Simulation summary

With optB86b-vdW, we obtain for a bilayer of α-In2Se3 (fourfold side up) on α-In2Se3 (fourfold side down) midway between AbBcA BaCcB and AbBcA CbAaC stacking (at +4% biaxial strain, sites lettered from the bottom, anions in capitals) (remark: not checked against measurements; rough, as the gap is nearly or fully closed; sensitive to the choice of valence shells) an energy relative to AbBcA BaCcB stacking of 31.75 meV per unit cell and an interlayer spacing between the facing atomic planes of 2.957 Å. Calculations on a bilayer of α-In2Se3-type In2S3 (fourfold side up) on α-In2Se3-type In2S3 (fourfold side down) midway between AbBcA BaCcB and AbBcA CbAaC stacking (sites lettered from the bottom, anions in capitals) with rev-vdW-DF2 (remark: not checked against measurements; a layer's own planes slip at some shifts, so it may keep its form only by symmetry; sensitive to the choice of valence shells) yield an energy relative to AbBcA BaCcB stacking of 22.35 meV per unit cell and an interlayer spacing between the facing atomic planes of 3.041 Å. With HSE06-D3(BJ) on r²SCAN+rVV10 geometries, we obtain for a bilayer of α-In2Se3-type Ga2Se3 (fourfold side up) on α-In2Se3-type Ga2Se3 (fourfold side down) in AbBcA AcBbA stacking (sites lettered from the bottom, anions in capitals) (remark: not checked against measurements; sensitive to the layer spacing, which this method didn't relax) an energy relative to AbBcA BaCcB stacking of 126.68 meV per unit cell.